## diamond(111), with one H on each top C atom, etch step (*C)3CH + HCl(g) → (*C)2CHCl + *CH (HCl breaking the C-C back bond), 0.88 nm² cell
HSE06-D3(BJ)//r2SCAN+rVV10 with a ωB97M-V cluster correction results
remark: not checked against measurements
adsorption energy before reaction (negative if bound): -0.14 eV

## bare GaAs(110), etch step SOCl2(g) → Cl (on 1 Ga) + SOCl (on 1 As) (SOCl2 breaking its S-Cl bond), 1.35 nm² cell
HSE06-D3(BJ)//r2SCAN+rVV10 results
remark: not checked against measurements
adsorption energy before reaction (negative if bound): -0.73 eV
reaction energy (from the separated reactants to the product): -1.85 eV

## α-Al2O3(0001), hydroxylated, 15.3 bridging OH groups/nm², reaction O-WCl4* + H2O → O-WCl3(OH)* + HCl (co-reactant's ligand exchange; following O-H* + WCl5 → O-WCl4* + HCl; the grafted W is bonded to one O of the surface), periodic surface cell, 1.37 nm²
rev-vdW-DF2//r2SCAN+rVV10 results
remark: not checked against measurements
adsorption energy before reaction (negative if bound): -0.60 eV
reaction energy (from the separated reactants to the separated products): 0.23 eV
reaction energy (from the separated reactants to the separated products, at the best site found): 0.08 eV
reaction energy (from the separated reactants to the adsorbed products, before desorption): -0.29 eV
desorption energy of the gaseous product: 0.52 eV

## (2×1) Ge(100) with one hydrogen atom chemisorbed on each atom of the surface dimers, etch step (*Ge)2(*GeH)GeCl + HF(g) → (*Ge)2GeClF + *GeH2 (HF breaking the Ge-Ge dimer bond), supercell cross-section 1.28 nm²
r2SCAN+rVV10 results
remark: not checked against measurements
adsorption energy before reaction (negative if bound): -0.39 eV
reaction energy (from the separated reactants to the product): -0.45 eV

## (2×1) Si(100) with one fluorine atom chemisorbed on each atom of the surface dimers, etch step F2(g) → F (on a further Si) + F (on the site's neighbour Si and the site's own Si), with the surface's Si-Si (the named bond) parted (the first reaction of F2 near the Si-Si back bond of (*Si)2(*SiF)SiF; biaxially strained by -2%), supercell cross-section 1.14 nm²
r2SCAN+rVV10 results
remark: not checked against measurements
adsorption energy before reaction (negative if bound): -0.22 eV
reaction energy (from the separated reactants to the product): -5.77 eV

## α-cristobalite SiO2(101) with 4.9 single silanols per nm², reaction O-GaEt2* + H2 → O-GaHEt* + C2H6 (co-reactant's ligand exchange; following O-H* + GaEt3 → O-GaEt2* + C2H6; the grafted Ga is bonded to one O and one OH of the surface), 1.63 nm² cell
rev-vdW-DF2//r2SCAN+rVV10 results
remark: not checked against measurements
adsorption energy before reaction (negative if bound): -0.08 eV
reaction energy (from the separated reactants to the separated products): -0.32 eV
reaction energy (from the separated reactants to the adsorbed products, before desorption): -0.57 eV
desorption energy of the gaseous product: 0.25 eV

## m-HfO2(-111) carrying 2.3 terminal OH/nm², 2.3 bridging OH/nm² and 2.3 H2O/nm², reaction O-H* + SiH2(NEt2)2 → O-SiH2(NEt2)* + HNEt2 (first ligand exchange), periodic surface cell, 1.31 nm²
HSE06-D3(BJ)//r2SCAN+rVV10 results
remark: not checked against measurements
adsorption energy before reaction (negative if bound): -1.23 eV
reaction energy (from the separated reactants to the separated products, at the best site found): -1.33 eV

## bare InP (110) surface, reaction Ga(C2H5)3(g) → Ga(C2H5)2* + C2H5* (dissociative adsorption; Ga(C2H5)2 goes to the P atom and C2H5 to the In atom) at two bonded surface atoms (bare In and bare P), slab area 1.47 nm² per cell
HSE06-D3(BJ)//r2SCAN+rVV10 results
remark: not checked against measurements
adsorption energy before reaction (negative if bound): -1.69 eV
reaction energy (from the separated reactants to the product): -1.71 eV

## clean InAs(001)-β2(2×4), reaction Ga(CH3)3(g) → Ga(CH3)2* + CH3* (dissociative adsorption; Ga(CH3)2 goes to the As atom and CH3 to the In atom) at a threefold atom at the trench's edge and the dimer atom that it bears (bare In and bare As), 2.96 nm² cell
RPBE//r2SCAN+rVV10 results
remark: not checked against measurements
adsorption energy before reaction (negative if bound): 0.25 eV
reaction energy (from the separated reactants to the product): -0.15 eV

## otherwise H-covered Ge(001)-2×1, reaction Ga(CH3)3(g) → Ga(CH3)2* + CH3* (dissociative adsorption; Ga(CH3)2 goes to the Ge atom and CH3 to the Sn atom) at neighbouring atoms of two dimers in one row (bare Ge and bare Sn), 2.56 nm² cell
rev-vdW-DF2//r2SCAN+rVV10 results
remark: not checked against measurements
adsorption energy before reaction (negative if bound): -0.54 eV
reaction energy (from the separated reactants to the product): -1.52 eV

## clean rutile SnO2(110) surface, ligand transfer O* + COCl2 → O-COCl* + Cl*, which hands Cl to a top Sn atom (originally bonded to 5 O), 1.29 nm^2 surface supercell
RPBE//r2SCAN+rVV10 results
remark: not checked against measurements; sensitive to the slab's thickness
adsorption energy before reaction (negative if bound): 0.22 eV
reaction energy (from the separated reactants to the product): -1.40 eV
reaction energy (from the separated reactants to the product, at the best site found): -1.52 eV

## bare bixbyite Y2O3(111), ligand transfer O* + CF4 → O-CF3* + F*, which hands F to a top Y atom (originally bonded to 5 O), 1.94 nm² cell
r2SCAN+rVV10 results
remark: not checked against measurements
adsorption energy before reaction (negative if bound): -0.42 eV

## hydroxylated bixbyite In2O3(111), with 3.4 bridging OH per nm², reaction O-Sn(OMe)3* + H2O → O-Sn(OH)(OMe)2* + MeOH (co-reactant's ligand exchange; following O-H* + Sn(OMe)4 → O-Sn(OMe)3* + MeOH; the grafted Sn is bonded to two O of the surface), 1.78 nm² cell
rev-vdW-DF2//r2SCAN+rVV10 results
remark: not checked against measurements
adsorption energy before reaction (negative if bound): -1.15 eV
reaction energy (from the separated reactants to the separated products): 0.10 eV
reaction energy (from the separated reactants to the separated products, at the best site found): 0.02 eV
reaction energy (from the separated reactants to the adsorbed products, before desorption): -0.37 eV
desorption energy of the gaseous product: 0.47 eV

## stepped (000-1) surface of 4H-SiC (bilayer step height), all other surface sites capped by H, reaction SiF4(g) → SiF3* + F* (dissociative adsorption; SiF3 goes to the Si atom and F to the C atom) at an atom of a step's edge and the lower terrace's nearest (bare Si and bare C), periodic surface cell, 2.62 nm²
r2SCAN+rVV10 results
remark: not checked against measurements
adsorption energy before reaction (negative if bound): -0.32 eV
reaction energy (from the separated reactants to the product): -0.59 eV
reaction energy (from the separated reactants to the product, at the best site found): -2.85 eV

## NH2/NH-terminated β-Si3N4(10-10) (4.5 NH2/nm², 4.5 NH/nm²), etch step (*N)3Si(NH2) + HCl(g) → (*N)3SiCl + NH3(g) (HCl replacing NH2), supercell cross-section 1.32 nm²
rev-vdW-DF2//r2SCAN+rVV10 results
remark: not checked against measurements; a proton is already shared or passed in the adsorbed state
adsorption energy before reaction (negative if bound): -1.47 eV

## chlorine-passivated Si0.5Ge0.5(100)-2×1 surface with a single Cl bonded to every dimer atom, etch step (*Ge)GeCl3 + HCl(g) → *GeH + GeCl4(g) (HCl breaking the last Ge-Ge back bond; once the site has reacted with 2 Cl2), 1.22 nm² cell, at the germanium atom that initially has bonds of 2.17, 2.17 and 2.18 Å to chlorine and 2.57 Å to germanium and loses the 2.57 Å bond
r2SCAN+rVV10 results
remark: not checked against measurements; includes the strain of a crowded layer; one random arrangement of the alloy
adsorption energy before reaction (negative if bound): -0.21 eV